Computed values

Formula; Space group; System; Method; Remark; Result
wurtzite-structure AlN with 33.3% of its cation sites occupied by Sc; -; film orientation (0001), -3% biaxial strain, single quasi-random Al32Sc16N48 supercell, mono-domain; r²SCAN+rVV10; -; "clamped-ion piezoelectric constant e33 -0.72 C/m²; internal-strain part of the piezoelectric constant e33 2.21 C/m²; clamped-ion elastic constant C33 410 GPa"
gaseous RhMeCl2; -; name: dichloro(methyl)rhodium; PBE0-D3(BJ)//ωB97X-D3(BJ); a ground state's spin is unsure; electronic energy of the singlet relative to the triplet 0.18 eV
Al(CH3)2Cp adsorbed on Al-terminated θ-CuAl2(001); -; -; detailed balance with unit sticking on optB88-vdW//rev-vdW-DF2; the same calculation in rev-vdW-DF2 missed its lab check on binding energies; "log10 of the desorption rate constant in s⁻¹ (200 °C) 9.1; log10 of the desorption rate constant in s⁻¹ (300 °C) 11.0; log10 of the desorption rate constant in s⁻¹ (400 °C) 12.2"
C-type Dy2O3; -; C_{O}; hybrid DFT (HSE06); -; "distance from the C atom to its nearest neighbour, Dy (charge -2) 2.22 Å; displacement of the C atom from the lattice site (charge -2) 0.11 Å"
bare non-crystalline InGaZnO4; -; "surface Ga atom (bonded to 3 O, and to N of the adsorbate; 1.9 Å below the adsorbate-free surface's top heavy atom) beside reacted ZrCp(NMe2)3 (split into C9H17N2Zr (on O and Zn) and C2H6N (on Ga)), at a coverage of 0.86/nm²"; r²SCAN ΔSCF on r²SCAN+rVV10 geometries; "its lab check passed, but had no case like this; one small patch, and a learned potential made the glass; other products may be lower"; "core-level Ga 2p3/2 binding-energy shift (relative to the substrate's own line) -0.22 eV; initial-state part of the Ga 2p3/2 shift (relative to the substrate's own line) -0.25 eV; final-state (screening) part of the Ga 2p3/2 shift (relative to the substrate's own line) 0.03 eV"
a-Ga-Zn-O (cation ratio Ga:Zn = 1:2); -; "O atom (bonded to 1 Ga and 2 Zn; to 1 Ga and 3 Zn without the defect; 2.82 Å from the defect) at interstitial H (charge -1; as H on metal; nearest metals Ga at 1.5 Å, Zn at 2.2 Å, Zn at 2.3 Å, Zn at 2.9 Å and Zn at 3.4 Å)"; DFT (r2SCAN); "not checked against measurements; a learned potential made the glass; usually not the lowest form at this charge; without the cell's charged background, about 0.2 eV higher per unit of positive charge; with the core hole its sign may differ"; "initial-state O 1s binding-energy shift (relative to its element's mean in the defect-free film) -0.17 eV; initial-state O 1s binding-energy shift (relative to the same atom without the defect) -0.34 eV"
TiSi2; Fddd; P trapped at a vacancy of Ti, P next to 7 Si and 4 Ti, one Si atom moved from its own site to a site of Ti, including the vacancy's formation, P taken from PH3 with release of H2, removed Ti referred to the pure element; RPBE on rescaled r²SCAN geometries; not checked against measurements; "solution energy (without zero-point energy) 4.04 eV; solution energy (with zero-point energy from r2SCAN) 3.86 eV"
the reaction RuCl2(CO)3* + H* → RuCl(CO)3* + HCl* on Ru(0001); -; -; optB88-vdW//rev-vdW-DF2; "the same calculation in rev-vdW-DF2 missed its lab check; only an estimate, as no saddle converged"; activation barrier from the separately adsorbed reactants 1.66 eV
aqueous half-reaction [SnCl3(OH)(H2O)2] + 2 e⁻ ⇌ [SnCl3(OH)]²⁻ + 2 H2O; -; -; LC-ωPBE-D3(BJ)/SMD//B3LYP-D4 with no outer waters and a literature proton hydration energy; "the same calculation in ωB97M-V/SMD missed its lab check; the method's mean absolute error on like measurements is 0.44 V"; standard reduction potential vs SHE -0.18 V
α-cristobalite SiO2(101) surface with a single-silanol density of 4.9 nm⁻²; -; "reaction O-Si(nPr)Cl2* + H2O + H2O → O-Si(nPr)Cl(OH)* + HCl + H2O (co-reactant's ligand exchange; following O-H* + Si(nPr)Cl3 → O-Si(nPr)Cl2* + HCl; the grafted Si is bonded to one O of the surface), A = 1.63 nm² per surface cell"; r²SCAN+rVV10; -; length of the new Si-O bond in the product 1.60 Å
m-HfO2; -; In_{Hf}, charge 0, spin 1/2, about C1 symmetry, nucleus: In with 7 O at 2.09 to 2.49 Å, part of the defect, 2.49 Å from the atom with the most spin; hybrid DFT (HSE06); a lower, rearranged state exists; "quadrupole coupling eQVzz/h of ¹¹⁵In 167 MHz; field-gradient asymmetry η 0.25; net spin on the atom (in its Voronoi cell) 0.001 electrons; net s spin on the atom (in its PAW sphere) -0.005 electrons; net p spin on the atom (in its PAW sphere) -0.003 electrons; net d spin on the atom (in its PAW sphere) 0.006 electrons"
antiparallel bilayer of PtSe2 with its upper layer shifted 5/12 of the cell's long diagonal from AbC CbA stacking; -; under a vertical pressure of 1 GPa, sites lettered from the bottom, anions in capitals, AbC AcB is at 1/3; r²SCAN+rVV10; not checked against measurements; "energy (enthalpy) relative to AbC AcB stacking 20.16 meV per unit cell; interlayer spacing between the facing atomic planes 2.901 Å; electrostatic potential step (vacuum above minus below) 64.7 mV"
CC(O)O(ads) → CO2(ads) + C(ads) on Mo(110); -; -; rev-vdW-DF2; not checked against measurements; reaction energy (each species adsorbed separately) -0.49 eV
In-Ga-Zn oxide (amorphous, 10:1:1 metal atomic ratio); -; "In atom (bonded to 5 O; to 6 O without the defect; 2.29 Å from the defect) at an O vacancy (charge 0; the missing O was bonded to 4 In; nearest metals In at 1.9 Å, In at 2.1 Å, In at 2.3 Å, In at 2.3 Å and In at 3.4 Å)"; LAK on r²SCAN geometries; "such values missed their lab check, which had only other elements; a learned potential made the glass"; quadrupole coupling C_Q of ¹¹⁵In 155 MHz
alpha-Al2O3; R-3c; S_{O}, total spin moment of 1 μB in the +3 charge state and 0 μB in the +2 charge state, with a metastable structure in the +3 charge state; HISS; one charge is never the lowest (negative U); "mass-weighted displacement ΔQ between the charge states (+3/+2) 2.65 amu^½ Å; largest displacement of an atom between the charge states (+3/+2) 0.35 Å"
In-Ga-Zn oxide (amorphous, 3:1:2 metal atomic ratio); -; "O atom (bonded to 2 In and 2 Zn; 3.76 Å from the defect) at an O vacancy (charge 0; the missing O was bonded to 3 In; nearest metals In at 1.3 Å, In at 1.9 Å, In at 2.6 Å, In at 3.6 Å and Zn at 3.8 Å)"; DFT (r2SCAN); "such values missed their lab check; a learned potential made the glass"; "quadrupole coupling C_Q of ¹⁷O 2.34 MHz; field-gradient asymmetry η 0.41"
baddeleyite (ZrO2); -; (Cl_{O}–H_{i}) defect complex, ground-state structure at each charge state q; hybrid DFT (HSE06); "the supercell may bias an open shell's anisotropy; not checked against measurements"; "slope of the formation energy with tensile biaxial strain in the (001) plane (charge -1, Fermi level at the valence band top) -264 meV/%; slope of the formation energy with tensile strain under uniaxial stress along [100] (charge -1, Fermi level at the valence band top) -78 meV/%"
the reaction Mo(HF)NF3* → MoNF3* + HF* on Mo/N-terminated β-Mo2N(001); -; -; rev-vdW-DF2; this method missed its lab check; activation barrier from the adsorbed reactant 0.23 eV
gas-phase reaction SbH3 + H2O → SbH2(OH) + H2; -; -; transition-state theory on r²SCAN-D4//PBE0-D3(BJ); "not checked against measurements; the barrier from the reactants' complex may be much higher"; "log10 of the rate per molecule in s⁻¹ under 100 Pa of the co-reactant (200 °C) -13.5; log10 of the rate per molecule in s⁻¹ under 100 Pa of the co-reactant (300 °C) -10.6; log10 of the rate per molecule in s⁻¹ under 100 Pa of the co-reactant (400 °C) -8.5"
isolated neutral S–V atom pair; -; lowest state found, impact parameter b = 0, vs. E_cm; scalar-relativistic PBE0; not checked against measurements; "distance of closest approach (at 1000 eV) 0.4601 Å; distance of closest approach (at 3000 eV) 0.3017 Å"
gas-phase reaction GeCl2(NMe2)2 → GeCl(NMe2)2 + Cl; -; -; a collision-limit estimate on ωB97M-V//PBE0-D3(BJ); not checked against measurements; "log10 of an upper bound on the high-pressure rate constant in s⁻¹ (200 °C) -26.1; log10 of an upper bound on the high-pressure rate constant in s⁻¹ (300 °C) -18.5; log10 of an upper bound on the high-pressure rate constant in s⁻¹ (400 °C) -13.1"
wurtzite-structure AlN containing 25 at.% zinc and 25 at.% silicon relative to total cations; -; unstressed, disorder represented by a single Al24Zn12Si12N48 quasirandom cell; DFT (PBEsol); -; longitudinal sound speed along c at open circuit 9.78 km/s
NiSi2; Fm-3m; randomly placed Ni vacancies, 5.8 per 100 lattice sites, or 17% of the Ni sites, atoms at rest, averaged over directions; r²SCAN + Kubo-Greenwood on PBEsol geometries; not checked against measurements; "residual resistivity 48.5 μΩ cm; residual resistivity per defect concentration 8.4 μΩ cm per % of sites"
4H-SiC(0001) slab with one H atom bonded to each top-layer Si atom; -; "C atom (in C6H18HfN3; bonded to 3 H and N; one of 6 alike) of the adsorbed product of the step Si-H* + Hf(NMe2)4 → Si-Hf(NMe2)3* + HNMe2, at a coverage of 1.02/nm²"; PBEsol ΔSCF on r²SCAN+rVV10 geometries; "not checked against measurements; the product may have lower forms"; core-level C 1s binding-energy shift (relative to C bonded to 3 H and N in gaseous Hf(NMe2)4) -0.04 eV